DFT results

Q: What does mBEEF give for Cd₅MgS₄Te₂ (Cm)?
A: The formation energy is -0.77 eV/atom.

Q: What does DFT-PBEsol give for AuWHf₂ (P4/mmm)?
A: The density of states within about 0.2 eV of the Fermi level is 0.756 states/eV per atom, the mean Fermi velocity is 4.375 10⁵ m/s, the shear modulus (Hill average) is 58.45 GPa, the Young's modulus (Hill average) is 157.4 GPa, the elastic constant C11 is 245.2 GPa and the elastic constant C12 is 152.8 GPa.

Q: What does evGW0@r2SCAN give for Li2TlGaTe4 (I-4)?
A: The calculated smallest direct gap is 2.154 eV.

Task: estimate the DFT-PBEsol result for Ta₂AlScO₈ (Imm2).
Answer: transverse speed of sound in a polycrystal 3.883 km/s and elastic Debye temperature 579.0 K

Task: estimate the DFT-HSE06 result for Cd₂CaSr (Fm3̄m) (using the SrCaAg₂ cell parameters).
Answer: calculated band gap 0.00 eV

Task: estimate the DFT-HSE06 result for CaSrSb₂O₄Cl₂ (Amm2).
Answer: lowest optical phonon at the zone centre (negative if imaginary) 85.46 cm⁻¹

Q: What does HSE06+D3(BJ) give for AsP3O4F4 (P1) (remark: doubtful: it relaxed to a cell whose proportions differ from the given one's by over 8%)?
A: The volume is 16.1 Å³/atom.

Q: What does MACE-MPA-0 (machine-learned potential) give for Ga₂Zn₂O₅ (R3m)?
A: The elastic constant C44 is 49.07 GPa, the Poisson's ratio (Hill average) is 0.364, the longitudinal speed of sound in a polycrystal is 6.194 km/s, the transverse speed of sound in a polycrystal is 2.867 km/s and the elastic Debye temperature is 426.9 K.

Q: What does DFT (LDA) give for mercury selenide (Pnma) ((100) biaxial strain, ε = -2.25%)?
A: The energy relative to the unstrained cell is 6.619 meV/atom and the mean in-plane stress, positive in tension is -1.874 GPa.

Q: What does HSE12 give for Co2Al2Ge (P-3m1)?
A: The calculated band gap is 0.00 eV.

Task: estimate the r2SCAN+rVV10 result for Zn₂F₃I (Cm).
Answer: volume 21.2 Å³/atom

Task: estimate the SG4 result for Hf4RhCd (P4/mmm).
Answer: formation energy -0.36 eV/atom

Task: estimate the PET-OMat-S (machine-learned potential) result for MoTaTi₂C₄ (P2/m) (remark: without LO-TO splitting).
Answer: highest zone-center phonon frequency 724 cm-1

Task: estimate the DFT-r2SCAN result for NbCoO₃ (R3̄).
Answer: formation energy -2.11 eV/atom

Task: estimate the DFT-r2SCAN result for NbTa₂CN₂ (Pm) ([100], [010] shear strain component = +1.5%) (remark: without LO-TO splitting).
Answer: highest zone-center phonon frequency 734 cm-1

Q: What does DFT-PBEsol give for AlNiMoTi (F4̄3m) (remark: without LO-TO splitting)?
A: The highest zone-center phonon frequency is 324 cm-1.